Simulation summary

We ran LAK on r2SCAN geometries on a Zn atom (bonded to 4 O at 1.96 to 2.07 Å) (the lower in coupling of 2 such) in amorphous In-Ga-Zn-O (In:Ga:Zn = 1:3:6) (defect-free quenched configuration #8) (remark: such values missed their lab check; a learned potential made the glass) and found that its QCC C_Q for Zn-67 is -15.4 MHz.
When a Zn atom (neighbours O at 1.91, 2.01 and 2.05 Å; H at 1.67 Å; nearest metal Zn at 2.66 Å; 1.67 Å from the defect) at an O vacancy with one H 4.0 Å away (charge -1; as H on metal; the missing O was bonded to 2 In and 2 Zn; the metals nearest to the vacant site are In at 1.3 Å, In at 1.7 Å, In at 2.8 Å, Zn at 3.8 Å and Ga at 3.8 Å) in amorphous In-Ga-Zn-O (In:Ga:Zn = 3:1:2) is calculated with LAK on r2SCAN geometries (remark: such values missed their lab check; a learned potential made the glass; metals trap two of the electrons, and in HSE06 such forms are almost never as stable as charge +1; the sign means little, as η is near 1), the QCC C_Q for Zn-67 is -21.8 MHz and the electric-field-gradient (EFG) asymmetry η is 0.99.
We ran HSE06 on r2SCAN geometries on a Zn atom (bonded to 5 O; 2.56 Å from the defect) at interstitial H (charge +1; as a hydroxyl; nearest metals Zn at 2.2 Å, Zn at 2.4 Å, Zn at 2.5 Å, Zn at 2.6 Å and Zn at 3.0 Å) in amorphous indium-zinc oxide (1:5 In:Zn) (remark: such values missed their lab check; a learned potential made the glass; includes a lasting rearrangement of the glass) and found that its QCC C_Q for Zn-67 is 9.1 MHz.
When a Zn atom (bonded to 4 O at 1.96 to 2.09 Å) in amorphous In-Zn oxide (In:Zn = 2:1) (defect-free, quenched sample 6) is calculated with LAK on r2SCAN geometries (remark: such values missed their lab check; a learned potential made the glass; the sign means little, as η is near 1), the QCC C_Q for Zn-67 is -12.9 MHz.
We ran HSE06 on r2SCAN geometries on a Zn atom (bonded to 4 O; 3.98 Å from the defect) at an O vacancy (charge 0; the missing O was bonded to 3 In and 1 Zn; nearest metals Zn at 1.9 Å, In at 1.9 Å, In at 2.1 Å, In at 2.3 Å and Ga at 3.3 Å) in amorphous In-Ga-Zn-O (In:Ga:Zn = 2:1:3) (remark: such values missed their lab check; a learned potential made the glass) and found that its QCC C_Q for Zn-67 is 20.7 MHz.
When a Zn atom (bonded to 4 O; 2.44 Å from the defect) at interstitial H (charge +1; as a hydroxyl; nearest metals Zn at 2.2 Å, Zn at 2.4 Å, In at 2.6 Å, Zn at 2.6 Å and Ga at 2.9 Å) in amorphous In-Ga-Zn oxide (In:Ga:Zn = 1:3:2) is calculated with HSE06 on r2SCAN geometries (remark: such values missed their lab check; a learned potential made the glass), the QCC C_Q for Zn-67 is 13.8 MHz.
When a Zn atom (bonded to 4 O; 3.07 Å from the defect) at interstitial H (charge +1; as a hydroxyl; nearest metals Zn at 2.3 Å, Ga at 2.4 Å, Zn at 2.5 Å, Ga at 2.6 Å and Zn at 3.1 Å) in amorphous In-Ga-Zn oxide (In:Ga:Zn = 1:1:4) is calculated with r²SCAN (remark: such values missed their lab check; a learned potential made the glass; includes a lasting rearrangement of the glass), the QCC C_Q for Zn-67 is -11.0 MHz and the electric-field-gradient (EFG) asymmetry η is 0.43.
We ran r2SCAN with semicore states on a Zn atom (bonded to 4 O at 1.99 to 2.10 Å) in amorphous indium-zinc oxide (1:2 In:Zn) (defect-free quenched configuration #6) (remark: such values missed their lab check; a learned potential made the glass) and found that its QCC C_Q for Zn-67 is 16.2 MHz.
We ran r²SCAN on a Zn atom (bonded to 4 O; 2.96 Å from the defect) at interstitial H (charge -1; as H on metal; nearest metals Ga at 1.6 Å, Ga at 2.7 Å, Zn at 2.7 Å, Zn at 3.0 Å and Zn at 3.3 Å) in amorphous In-Ga-Zn oxide (In:Ga:Zn = 1:2:1) (remark: such values missed their lab check; a learned potential made the glass; usually not the lowest form at this charge) and found that its QCC C_Q for Zn-67 is 18.5 MHz and its electric-field-gradient (EFG) asymmetry η is 0.47.
We ran r²SCAN on a Zn atom (bonded to 5 O; to 4 O without the defect; 2.45 Å from the defect) at interstitial H (charge -1; as a hydroxyl; nearest metals Zn at 2.4 Å, Zn at 2.4 Å, Zn at 2.7 Å, Zn at 2.9 Å and Ga at 3.3 Å) in amorphous gallium-zinc oxide (1:2 Ga:Zn) (remark: such values missed their lab check; a learned potential made the glass; metals trap two of the electrons, and in HSE06 such forms are almost never as stable as charge +1; includes a lasting rearrangement of the glass; the sign means little, as η is near 1) and found that its QCC C_Q for Zn-67 is -17.3 MHz and its electric-field-gradient (EFG) asymmetry η is 0.96.
When a Zn atom (bonded to 5 O; 3.34 Å from the defect) at interstitial H (charge -1; as a hydroxyl; nearest metals Zn at 2.3 Å, Zn at 2.5 Å, In at 2.8 Å, Zn at 3.3 Å and In at 3.3 Å) in amorphous indium-zinc oxide (1:1 In:Zn) is calculated with r²SCAN (remark: such values missed their lab check; a learned potential made the glass; it may ionize in a larger cell; metals trap two of the electrons, and in HSE06 such forms are almost never as stable as charge +1), the QCC C_Q for Zn-67 is 19.3 MHz and the electric-field-gradient (EFG) asymmetry η is 0.20.
When a Zn atom (bonded to 5 O at 1.93 to 2.28 Å) in amorphous Ga-Zn oxide (Ga:Zn = 2:1) (defect-free, quenched sample 5) is calculated with r2SCAN with semicore states (remark: such values missed their lab check; a learned potential made the glass; the sign means little, as η is near 1), the QCC C_Q for Zn-67 is -33.8 MHz.